DFT results

| compound | case | functional | remark | result |
|---|---|---|---|---|
| bare AlN(10-10) | surface Al atom (bonded to 3 N, and to N of the adsorbate; 0.1 Å below the adsorbate-free surface's top heavy atom) beside intact adsorbed aniline, coverage 1.08 per nm² | PBEsol ΔSCF on r2SCAN+rVV10 geometries | its lab check passed, but had no case like this | E<sub>B</sub>(Al 2p3/2) − E<sub>B</sub>(substrate Al 2p3/2) 0.30 eV |
| HNMe2 adsorbed on bare In0.5Ga0.5As(110) | coverage 0.69 per nm², intact | r2SCAN+rVV10 | this method missed its lab check; the alloy is an ordered stand-in | adsorbate binding energy E<sub>b</sub> (more negative = stronger binding) -1.46 eV |